DFT results

Ba<sub>2</sub>NaO in Cmme, r2SCAN-optimized geometry with lattice parameters a < c < b by PBEsol (remark: without dispersion, so weakly bound layers or chains may lie too far apart) => Sharvin conductance per unit area through the (111) plane 0.185 ×10¹⁵ S/m²
dissociation of adsorbed NH into adsorbed H and N on Ir(211) by harmonic transition-state theory on RPBE//rev-vdW-DF2 => log₁₀ of the forward rate constant k<sub>f</sub> (s⁻¹) at 200 °C 1.0, log₁₀ of the forward rate constant k<sub>f</sub> (s⁻¹) at 300 °C 3.1, log₁₀ of the forward rate constant k<sub>f</sub> (s⁻¹) at 400 °C 4.6, log10 of the reverse rate constant in s⁻¹ at 300 °C, per site at unit coverages 1.3
MoF<sub>2</sub> on the (110) surface of molybdenum precovered with 8.0 nitrogen atoms per nm², cell cross-section 1.12 nm^2 by rev-vdW-DF2 (remark: the surface itself rearranges) => adsorbate net charge from Bader charge analysis 0.35 e, ΔΦ<sub>ads</sub> 0.24 eV, harmonic ν<sub>max</sub> of the adsorbate 627 1/cm
gaseous SnF3(thf), name: trifluoro(tetrahydrofuran)tin by ωB97M-V//ωB97X-D3(BJ) (remark: not checked against measurements) => adiabatic ionization potential 7.41 eV
gas-phase dissociative ionization e⁻ + SnH2Et2 → SnH2Et⁺ + C2H5 + 2 e⁻ by PBE0-D3(BJ)//ωB97X-D3(BJ) (remark: not checked against measurements) => minimum energy thermochemically required for the reaction at 0 K 9.61 eV
pristine GaAs(001) c(4×4)β, reaction H2(g) → H* + H* (dissociative adsorption) at the two atoms of one dimer (bare As and bare As), central dimer of the block, 1.28 nm² surface cell by r2SCAN+rVV10 (remark: this method missed its lab check on barriers) => transition-state energy relative to the adsorbed state 2.12 eV, E<sub>TS</sub> relative to separated reactants 2.09 eV, effective energy barrier (largest climb from any state to any later state on the path) 2.12 eV
reactant complex of the gas-phase abstraction Ni(acac)2 + OH → Ni(CH3C(O)CHC(CH2)O)(acac) + H2O, quartet; acac: acetylacetonate by ωB97M-V//ωB97X-D3(BJ) (remark: not checked against measurements; a ground state's spin is unsure) => relative enthalpy ΔH at 298 K (isolated reactants taken as zero) -78.3 kJ mol⁻¹
an isolated pair of neutral Al and Os atoms, lowest electronic state found, classical scattering by the repulsive part of the potential, by centre-of-mass energy by scalar-relativistic PBE0 (remark: not checked against measurements) => momentum transfer cross-section σ<sub>mt</sub> at a collision energy of 100 eV 3.84 Å², momentum transfer cross-section σ<sub>mt</sub> at a collision energy of 300 eV 2.36 Å², momentum transfer cross-section σ<sub>mt</sub> at a collision energy of 1000 eV 1.23 Å², momentum transfer cross-section σ<sub>mt</sub> at a collision energy of 3000 eV 0.622 Å²
S substituting for Si at the coincidence interface of Si-terminated CoSi2(111) with two sheets of graphene, one solute atom per 1.10 nm², matched at 3:7 surface cells, rotated by 10.9°, graphene strained by 0.1% and 0.1% by rev-vdW-DF2 (remark: the same calculation in r2SCAN missed its lab check; an idealized interface, with no sites tried inside the graphene) => solute-induced change in the work of separation per solute atom in the Rice-Wang model, solute on the CoSi<sub>2</sub> side after fracture (negative = embrittling) 0.00 eV
CsCl-type AuZn, (001) surface orientation, in-plane transport direction orthogonal to [100], no grain boundaries, purely diffuse surface scattering by r2SCAN + a Boltzmann size-effect model (remark: not checked against measurements; its bulk resistivity comes from a calculation that missed its lab check; the phonons aren't converged; the lattice has imaginary phonons at 295 K in one or more functionals) => electrical resistivity as a 5 nm thin film at 295 K 21.1 μΩ-cm, electrical resistivity as a 10 nm thin film at 295 K 15.9 μΩ-cm, electrical resistivity as a 20 nm thin film at 295 K 13.1 μΩ-cm
O vacancy with added NH near the interface of amorphous SiO<sub>2</sub> on amorphous InGaZnO<sub>4</sub>, 1.3 Å into the a-InGaZnO<sub>4</sub> from interface 1 by r2SCAN (remark: one site in one model; this method missed its lab check) => N-H bond distance, charge state 0 1.015 Å, harmonic wavenumber of the N-H stretching vibration for charge state 0 3501 1/cm, anharmonic N-H stretch wavenumber, charge state 0 3348 1/cm, harmonic N-D stretching-mode wavenumber in the 0 charge state 2558 1/cm, anharmonic N-deuterium stretching vibrational frequency in the 0 charge state 2476 1/cm
the reaction CH3C(CH2)CH2* → CH3C(CH)CH2* + H* on Al/Ni-terminated NiAl(110) by harmonic transition-state theory on RPBE//rev-vdW-DF2 => log₁₀ of the forward rate constant k<sub>f</sub> (s⁻¹) at 200 °C 2.1, log₁₀ of the forward rate constant k<sub>f</sub> (s⁻¹) at 300 °C 3.8, log₁₀ of the forward rate constant k<sub>f</sub> (s⁻¹) at 400 °C 5.1, log10 of the reverse rate constant in s⁻¹ at 300 °C, per site at unit coverages 7.2
β-Si3N4 in P63/m, Pt on Si's site, net spin 1 μB at charge -3 and 0 μB at charge -4 by DD-r2SCAN (remark: an unsure charge correction; such values missed their lab check) => lattice relaxation energy in charge state -3, starting from the relaxed structure of charge state -4 1.24 eV, S (q = -3, from the q = -4 geometry) 46, effective phonon frequency ħΩ for charge state -3 in the -3/-4 configuration coordinate diagram 23 meV, lattice relaxation energy in charge state -4, starting from the relaxed structure of charge state -3 1.17 eV, S (q = -4, from the q = -3 geometry) 45, effective phonon frequency ħΩ for charge state -4 in the -3/-4 configuration coordinate diagram 22 meV
gas-phase reaction ScCl3(OH2) → ScCl3 + H2O by PBE0-D3(BJ) (remark: not checked against measurements) => bond-breaking enthalpy at 298 K 117.2 kJ mol⁻¹, ΔS of reaction at T = 298 K and p = 1 bar 122 J/(mol K)
aqueous conversion of [Zr(C3H4O3)(OH)2(H2O)3] (distorted pentagonal bipyramidal, singlet, ligand bound by 1 alcohol O and 1 carboxyl O) to [Zr(C3H5O3)(OH)3(H2O)] (octahedral, singlet, ligand bound by 1 alcohol OH and 1 carboxyl O, protonated at coordinated alcohol O), balanced by liquid water; ligand, in any protonation state: L-lactate by r2SCAN-D4/SMD//B3LYP-D4 with no outer waters (remark: not checked against measurements) => standard free energy change ΔG° at 25 °C -10.4 kJ mol⁻¹
an adatom of Ti on free-standing monolayer antimonene (buckled honeycomb) by rev-vdW-DF2 (remark: not checked against measurements) => binding energy of the free neutral atom to the sheet (positive if bound) 3.84 eV
amorphous Ga<sub>2</sub>O<sub>3</sub>, Ga atom (neighbours O at 1.88, 1.91, 1.93 and 2.09 Å; H at 1.69 Å; nearest metal Ga at 2.84 Å; 1.69 Å from the defect) at an O vacancy holding one H (charge 0; as H on metal; the missing O was bonded to 3 Ga; nearest metals Ga at 1.6 Å, Ga at 1.8 Å, Ga at 2.0 Å, Ga at 3.2 Å and Ga at 3.4 Å) by r2SCAN (remark: not checked against measurements; a learned potential made the glass; this method's Ga and In couplings were 30 to 70% too small in two measured radicals; the isotropic part lacks core polarization; this form is never the stable one in HSE06) => ⁶⁹Ga Fermi-contact hyperfine constant 1025 MHz, principal ⁶⁹Ga hyperfine coupling constant of smallest magnitude 990 MHz, gallium-69 principal hyperfine parameter A of intermediate magnitude 993 MHz, ⁶⁹Ga hyperfine coupling A<sub>zz</sub> (largest-magnitude principal value) 1093 MHz
α-cristobalite SiO2(101) with 4.9 single silanols per nm², band of the wag of SiH2 bonded to I and O (mixed with the bend of OH bonded to Si; one mode per cell) at the reacting site before the step O-SiH2I* + H2O → O-SiH2(OH)* + HI (earlier: SiH2I2 binds at O-H and loses I as HI), 1.6 nm² cell by PBEsol (remark: not checked against measurements) => integrated IR absorption intensity per cell, polarised along the surface normal 79 km/mol
an isolated pair of neutral Si and P atoms, lowest electronic state found, head-on collision, by centre-of-mass energy by scalar-relativistic ωB97M-V (remark: not checked against measurements) => minimum internuclear distance at a collision energy of 1000 eV 0.4055 Å, minimum internuclear distance at a collision energy of 3000 eV 0.2448 Å
cyclo[CH(Si)CHCHCHCH] adsorbate on the Si-terminated (111) surface of NiSi<sub>2</sub> by r2SCAN+rVV10//rev-vdW-DF2 (remark: the same calculation in rev-vdW-DF2 missed its lab check) => formation energy relative to SiH<sub>4</sub>(g), CH<sub>4</sub>(g) and H<sub>2</sub>(g) 5.93 eV
(41-52) twin boundary in WC-type WC by r2SCAN (remark: not checked against measurements) => grain boundary formation energy 3.919 J m-2, excess volume per unit area 0.23 Å
single Ca atom on free-standing graphene with a divacancy whose rim is decorated with one H on each of its 4 atoms by r2SCAN+rVV10 (remark: not checked against measurements) => energy barrier for passing through the monolayer from the landing site 2.06 eV, activation energy for penetration of the sheet from its lowest-energy site 2.22 eV
thermal AB-cycle ALD of Mo<sub>3</sub>Si (A = Mo(C<sub>6</sub>H<sub>6</sub>)<sub>2</sub>, B = SiH<sub>3</sub>CH<sub>3</sub>) on Si-terminated Mo<sub>3</sub>Si(110), doses: 10 Pa for 2 s then 100 Pa for 10 s, with 5 s purges by a mean-field microkinetic model on r2SCAN+rVV10//rev-vdW-DF2 (worse than guessing on published processes) (remark: this model missed its lab check; the model has no sink for the precursor's carbon, so any that stays limits growth; no growth of Mo3Si, with solid SiC favoured; that may be false, as this functional puts deposition too far uphill; not yet steady) => net number of Mo atoms deposited per unit area per cycle at 200 °C 0.00 atoms/nm², net number of Si atoms deposited per unit area per cycle at 200 °C 0.00 atoms/nm²
MoF<sub>5</sub> + SiCl<sub>2</sub> → Mo(SiCl<sub>2</sub>F)F<sub>4</sub> (insertion, gas phase) by r2SCAN-D4//ωB97X-D3(BJ) (remark: the same calculation in ωB97M-V missed its lab check on transition metals' reaction enthalpies) => reaction enthalpy ΔH<sub>r</sub> (298 K) -205.9 kJ mol⁻¹